* deprotonation of [Mn(C2H7NO)(H2O)4]²⁺ in water to give [Mn(C2H7NO)(OH)(H2O)3]⁺ and H⁺, ligand, in any protonation state: ethanolamine: ωB97M-V/SMD//B3LYP-D4 with 12 explicit outer waters (remark: this method missed its lab check; the method's mean absolute error on like measurements is 1.6 log units; a structure keeps a stray imaginary mode) pKa at 25 °C 7.7, standard Gibbs energy of reaction at 25 °C 44.0 kJ/mol
* β-Ga2O3 [C2/m], (C_O–Hf_Ga) defect complex, charge -1, on the Ga site with 6 O at 1.94 to 2.08 Å and the O site with 4 Ga at 1.87 to 2.08 Å, atom: C with 3 Ga at 1.86 to 1.97 Å and 1 Hf at 2.10 Å, part of the defect: DFT (r2SCAN) Bader charge of C (ground state) -1.66 e
* the reaction Zr(CH3)2* + H* → Zr(CH3)* + CH4* on Al-terminated D023-ZrAl3(110): optB88-vdW//rev-vdW-DF2 (remark: this method puts whole depositions too far uphill) reaction energy (each species adsorbed separately) 0.31 eV
* diamond cubic Si [Fd-3m], S on Si's site next to Se on Si's site, net spin 0 μB at charge +2 and 1 μB at charge +1: HISS mass-weighted displacement ΔQ between the charge states (+2/+1) 0.53 amu^½ Å, largest displacement of an atom between the charge states (+2/+1) 0.02 Å
* an O vacancy near the interface of amorphous SiO2 on amorphous InGaZnO4, 1.5 Å into the amorphous SiO2 from interface 2: TASK (remark: one site in one model; one charge is only metastable; includes a wider rearrangement of the stack; an unsure charge correction; the same calculation in HSE06 missed its lab check) transition level above valence band of amorphous InGaZnO4 (+2/+1) 4.33 eV
* cubic Al2 Pt1 [Fm-3m], fluorite phase, compressive loading parallel to [111], uniaxial stress condition: DFT (PBEsol) (remark: the structure may change to another form before the highest stress; past the first instability in r2SCAN) true compressive stress (at 24% compressive strain) 25.9 GPa, true compressive stress (at 26% compressive strain) 26.3 GPa, true compressive stress (at 28% compressive strain) 32.0 GPa, true compressive stress (at 30% compressive strain) 40.6 GPa
* A-type La2O3, (Ge_La–Si_La) defect complex, charge -1, spin 1/2, about C1 symmetry, nucleus: O with 1 Ge at 1.95 Å and 3 La at 2.40 to 2.43 Å, 1.95 Å from the atom with the most spin: r2SCAN on HSE06 geometries (remark: this charge is never the stable one) quadrupole coupling eQVzz/h of ¹⁷O -3.08 MHz, net spin on the atom (in its Voronoi cell) 0.061 electrons
* cubic Y2O3 [Ia-3], Bi_Y defect, charge -3, spin 1/2, on the Y site with 6 O at a mean 2.28 Å, about C1 symmetry, nucleus: O with 3 Y at 2.10 to 2.27 Å, 3.2 Å from the atom with the most spin: r2SCAN on HSE06 geometries (remark: this charge is never the stable one; in a test radical the isotropic part was over 25% off the all-electron value) isotropic ¹⁷O hyperfine coupling a -12.1 MHz, axial ¹⁷O hyperfine coupling b (A∥ = a + 2b) -4.49 MHz
* cubic Ir [Fm-3m], cleavage fracture along a (111) sheet of O_i defects, 3.91 O atoms/nm² (1 per 4 primitive surface cells), charge-neutral supercell, cleaved between atomic layers 2.22 Å apart: RPBE on rescaled r2SCAN geometries (remark: not checked against measurements) change in the relaxed work of separation per O atom (its segregation energy from the crystal to the new surface, negative if it embrittles) -4.14 eV, relative change in the relaxed work of separation (from the pure crystal's) -61.2 %, relaxed work of separation (both faces together) 1.612 J/m²
* amorphous ternary oxide containing indium and zinc in a mole ratio of 5 to 1, O atom (bonded to 3 In; 3.16 Å from the defect) at an O vacancy holding one H (charge +1; as H on metal; the missing O was bonded to 3 In; nearest metals In at 1.9 Å, In at 2.0 Å, In at 2.1 Å, Zn at 3.5 Å and In at 3.5 Å): DFT (r2SCAN) (remark: not checked against measurements; a learned potential made the glass; without the cell's charged background, about 0.2 eV higher per unit of positive charge; with the core hole its sign may differ) initial-state O 1s binding-energy shift (relative to its element's mean in the defect-free film) -0.42 eV, initial-state O 1s binding-energy shift (relative to the same atom without the defect) 0.07 eV
* amorphous Ga-Zn oxide (Ga:Zn = 5:1), O atom (bonded to 2 Ga and 2 Zn; 3.53 Å from the defect) at interstitial H (charge -1; as a hydroxyl; nearest metals Zn at 2.5 Å, Ga at 2.5 Å, Ga at 2.6 Å, Ga at 2.6 Å and Ga at 2.8 Å): DFT (r2SCAN) (remark: such values missed their lab check; a learned potential made the glass; metals trap two of the electrons) quadrupole coupling C_Q of ¹⁷O 1.91 MHz, field-gradient asymmetry η 0.43
* gas-phase reaction of the precursor Rh(C2H4)(acac) with the co-reactant H2S, giving RhH(C2H4)(acac)(SH) by oxidative addition, acac: acetylacetonate: transition-state theory with Eckart tunneling on ωB97M-V//ωB97X-D3(BJ) (remark: this method missed its lab check on rates; in ωB97M-V at 300 °C it's limited by collisions, so only an upper bound; overstated, as the saddle lies below the reactants; may be far slower at low pressure) log10 of the rate constant in cm³ molecule⁻¹ s⁻¹ (100 °C, high-pressure limit) -9.4, log10 of the rate constant in cm³ molecule⁻¹ s⁻¹ (200 °C, high-pressure limit) -9.3, log10 of the rate constant in cm³ molecule⁻¹ s⁻¹ (300 °C, high-pressure limit) -9.3, log10 of the rate constant in cm³ molecule⁻¹ s⁻¹ (400 °C, high-pressure limit) -9.3
* the aqueous reaction SiF3(CH=CH2) + HF → CH2(=CH2) + SiF4, undissociated molecules at 1 mol/L in pure water, no explicit solvent: ωB97M-V/C-PCM//B3LYP-D4 (remark: checked against only a few measurements) Gibbs energy of reaction at 25 °C -107.8 kJ/mol
* OH⁻ attack on a Si(GeH3)(SiH3)(OH)-GeH3 cluster representing SiGe with Si–Ge bond rupture in aqueous medium, extra explicit waters: 3, etchant: 1 M, mechanism: associative: LC-ωPBE-D3(BJ)/SMD//B3LYP-D4 (remark: this method missed its lab check; ωB97M-V's barriers for Ge and SiGe are far above those from measured etch rates) Gibbs energy barrier at 25 °C (largest rise from the reactants or any minimum reached first) 63.3 kJ/mol, log10 of the Eyring rate per bond in s⁻¹ (25 °C, 1 mol/L of etchant) 1.7
* amorphous ternary oxide containing indium and gallium in a mole ratio of 1 to 1, O atom (bonded to 1 In and 2 Ga; 2.54 Å from the defect) at an O vacancy (charge +2; the missing O was bonded to 3 In and 1 Ga; nearest metals In at 2.1 Å, Ga at 2.2 Å, In at 2.3 Å, In at 2.6 Å and Ga at 3.4 Å): HSE06 on r2SCAN geometries (remark: such values missed their lab check; a learned potential made the glass) quadrupole coupling C_Q of ¹⁷O 5.89 MHz
* w-AlN, (Ca_Al–Ge_Al) defect complex, most favourable atomic arrangement for each defect charge: DD-r2SCAN (remark: the pair may not be bound; not checked against measurements) lowest principal value of the elastic dipole (positive if it expands the crystal) (charge -2, Fermi level at the valence band top) 22.7 eV, middle principal value of the elastic dipole (positive if it expands the crystal) (charge -2, Fermi level at the valence band top) 33.7 eV, highest principal value of the elastic dipole (positive if it expands the crystal) (charge -2, Fermi level at the valence band top) 35.1 eV
* reaction Ru(Me-amd)2(CO)2* → Ru(CH3NC(CH3)NCH2)(Me-amd)(CO)2* + H* on Al-terminated RuAl(100) precovered with 13.6 H per nm², 1.61 nm² cell, Me-amd: N,N'-dimethylacetamidinate: rev-vdW-DF2 (remark: this method missed its lab check on clean surfaces' barriers; it binds differently on the clean surface) energy of the transition state less that on the clean surface, both relative to the gas -1.96 eV
* formation of NH3 and HfF3(OOH) from H2O2 and HfF3(NH2) in aqueous solution, un-ionized molecules at 1 M in pure water, without explicit solvation: ωB97M-V/C-PCM//B3LYP-D4 (remark: checked against only a few measurements) Gibbs energy of reaction at 25 °C -70.3 kJ/mol
* boron-doped Si3Ge (P-4m2) containing 3.8×10²⁰ cm⁻³ of substitutional B_Si (1.04% of that sublattice), ordered alloy, neutral dopants repeated periodically, site with 4 Si neighbors, r2SCAN lattice constants of the undoped host, site symmetry -42m, SOC neglected: HSE06 on r2SCAN geometries (remark: not checked against measurements; another form is close in energy, and other methods may prefer it) energy of the conduction valley at 0.33 of the way from Γ to Z relative to the band edge (undoped host) 0.180 eV, change on doping in the energy of the conduction valley at 0.33 of the way from Γ to Z relative to the band edge 0.018 eV
* cubic Rh [Fm-3m], (111) cleavage through a layer of substitutional Bi on Rh sites, 4.0 Bi atoms/nm² (1 per 4 primitive surface cells), charge-neutral supercell, cleaved between atomic layers 2.19 Å apart: PBEsol on rescaled r2SCAN geometries (remark: not checked against measurements) relaxed work of separation (both faces together) 3.30 J/m²
* reaction Ru(dmbd)(CO)3* → Ru(dmbd)(CO)2* + CO* on Ru(10-15), dmbd: 2,3-dimethylbutadiene: harmonic transition-state theory on RPBE//rev-vdW-DF2 (remark: an earlier saddle may be higher; it probably has a faster way to split) log10 of the forward rate constant in s⁻¹ (200 °C) 10.0, log10 of the forward rate constant in s⁻¹ (300 °C) 10.4, log10 of the forward rate constant in s⁻¹ (400 °C) 10.6, log10 of the reaction probability per collision from the gas (300 °C) 0.0
* Si52N56H16 supercell representing Si-rich amorphous SiN:H with 13 at% H, one Ar atom, lowest-energy site in one cell, centered 2.11 Å from the nearest atom of the pristine glass, shortest contact Ar–H 2.38 Å: r2SCAN+rVV10 (remark: not checked against measurements; the glass is a bond-switching model) solution energy (from the free gas, negative if bound) 0.32 eV, zero-point correction to the solution energy 0.02 eV
* antipolar orthorhombic (Pbca) ZrO2 with Nb on 6.25% of the cation sites and N on 3.12% of the anion sites, stress-free, one quasi-random Zr30Nb2O62N2 cell: HSE06 on r2SCAN+rVV10 geometries (remark: not checked against measurements) computed band gap (counting any defect levels) 4.22 eV
* single carbon atom on a suspended single-layer 1H-WSe2 membrane with one selenium atom missing from its upper side: HSE06-D3(BJ) on r2SCAN+rVV10 geometries (remark: barely checked against measurements) binding energy (at its deepest site, against the free atom, positive if bound) 7.66 eV